[r2SCAN+rVV10] rhombohedral LiSnP (space group No. 160): formation energy from the elements = -0.36 eV atom⁻¹
[GGA-PBEsol] monoclinic TaV3Te2 (space group No. 12): formation energy from the elements = -0.20 eV atom⁻¹
[GGA-PBEsol] cubic HfRe (space group No. 227): formation energy from the elements = -0.11 eV atom⁻¹
[r2SCANh] cubic RaCd26S27 (space group No. 225): formation energy from the elements = -0.79 eV atom⁻¹
[r2SCAN+rVV10] Cs2AgYF6 (space group Fm-3m): formation energy from the elements = -3.26 eV atom⁻¹
[HSE] tetragonal Mg2HgCdS4 (space group No. 121): formation energy from the elements = -1.04 eV atom⁻¹
[HSE] rhombohedral KZnRhSe3 (space group No. 160): formation energy from the elements = -0.90 eV atom⁻¹
[r²SCAN] tetragonal RhAuZn (space group No. 129): formation energy from the elements = -0.21 eV atom⁻¹
[r²SCAN] rhombohedral Ba2Sr2NiFeMo2O12 (space group No. 166): formation energy from the elements = -2.54 eV atom⁻¹
[r²SCAN] monoclinic Y4N2Te3 (space group No. 14): formation energy from the elements = -1.82 eV atom⁻¹
[r2SCAN+rVV10] patronite VS4 (space group C2/c): formation energy from the elements = -0.66 eV atom⁻¹
[r²SCAN] orthorhombic CaNb2O4 (space group No. 60): formation energy from the elements = -2.91 eV atom⁻¹